We ran harmonic transition-state theory on optB88-vdW//rev-vdW-DF2 on dissociation of adsorbed HCl into adsorbed Cl and H on Si-terminated TaSi2(10-12) precovered with 5.2 Cl per nm² (slab area 1.53 × 10⁻¹⁴ cm² per cell) (remark: the same calculation in rev-vdW-DF2 missed its lab check on clean surfaces' barriers; any barrier to entering the layer is left out) and found that its log10 of the unblocked reaction probability per gas-surface encounter at 300 °C (no blocking by the layer) is -1.3.
We ran ωB97M-V//ωB97X-D3(BJ) on the gas-phase protolysis In(CH3)3 + (CH3)3CNH2 → In((CH3)3CNH)(CH3)2 + CH4 and found that its Eckart tunneling correction factor for the highest transition state at 100 °C is 7.9, its Eckart tunneling correction factor for the highest transition state at 200 °C is 3.2, its Eckart tunneling correction factor for the highest transition state at 300 °C is 2.1 and its Eckart tunneling correction factor for the highest transition state at 400 °C is 1.7.
When the fluorinated (110) face of rutile-phase GeO2 with, per square nanometer, 5.6 terminal and 5.6 bridging fluorine atoms and an additional 1.9 adsorbed HF (periodic surface cell, 1.07 nm² in area) is calculated with r2SCAN+rVV10 (remark: sensitive to the slab's thickness), the average Bader charge on added H atoms coordinated to 1 F is 0.75 e and the d(H-F), mean for added H bonded to 1 F is 0.936 Å.
When one N atom on suspended monolayer hexagonal BN with a single B vacancy, its 3 rim atoms substituted with O is calculated with RPBE-D3(0) on r2SCAN+rVV10 geometries (remark: r2SCAN+rVV10 missed the one such barrier measured; the highest hop lies on one face, not in the crossing; the atom probably desorbs more easily than it passes; the top is a crossing of two spin states, not a saddle; changing places with one of the sheet's atoms may be far easier; a lower state that displaces an atom of the sheet isn't counted; partly strain, at r2SCAN+rVV10's lattice constant), the crossing barrier through the membrane from the deepest minimum is 1.41 eV.
We ran r2SCAN+rVV10//rev-vdW-DF2 on SiHI2 adsorbed on Si-terminated tetragonal WSi2(112) precovered with 5.6 I per nm² (1.24 nm² cell) (remark: the same calculation in rev-vdW-DF2 missed its lab check on clean surfaces; the surface itself rearranges; the layer rearranges into a higher form than its reference, and a lower one may exist; an adsorbed state may be short-lived; the layer has a lower arrangement that the search missed; may include a further rebuilding of the surface) and found that its coverage-induced change in adsorption energy from the clean surface (positive if weaker) is 1.43 eV.
We ran RPBE on diffusion of Mn along the fcc Rh Σ5 (310)[001] symmetric tilt GB (remark: the same calculation in r2SCAN missed its lab check) and found that its substitutional manganese energy relative to the most stable manganese state there is 0.00 eV, its energy of the Mn_Rh–V_Rh pair relative to the most stable Mn state there is 1.19 eV and its Mn interstitial(cy) energy relative to the Mn ground-state configuration there is 0.59 eV.
We ran r2SCAN ΔSCF on r2SCAN+rVV10 geometries on a Cl atom (in Cl5H5HfN3Si2; bonded to Si; Cl-Si 2.35 Å) of the adsorbed product of the step Hf-N-H* + Si2Cl6 → Hf-N-Si(SiCl3)Cl2* + HCl (earlier: HfCl4 binds at N-H and loses Cl as HCl, then NH3 replaces the grafted group's Cl with NH2, releasing HCl (three times); SiCl3 = trichlorosilyl) on β-Si3N4 (0001) facet functionalized with NH2 at 6.0/nm² and NH at 6.0/nm² (adsorption density 0.67 nm⁻²) (remark: not checked against measurements; the product may have lower forms) and found that its Cl 2p3/2 binding energy shift relative to Cl bonded to Si in gas-phase Si2Cl6 is -5.21 eV, its initial-state term of ΔEB(Cl 2p3/2) relative to Cl attached to Si in Si2Cl6 gas is -3.96 eV and its final-state effect on the Cl 2p3/2 core-electron binding energy shift from Cl bonded to Si in gaseous Si2Cl6 is -1.25 eV.
When Sb_Ga in β-gallium oxide (space group C2/m, no. 12) (charge +1, spin 1/2, on the Ga site with 6 O at a mean 2.00 Å, about Cs symmetry, nucleus: Ga with 4 O at 1.82 to 1.86 Å, 3.37 Å from the atom with the most spin, mean of 2 alike) is calculated with PBEsol on HSE06 geometries (remark: this charge is never the stable one; the isotropic part lacks core polarization), the ⁶⁹Ga isotropic hyperfine coupling is 57.8 MHz and the Ga-69 dipolar hyperfine constant A_dip (A∥ = A_iso + 2A_dip) is 1.79 MHz.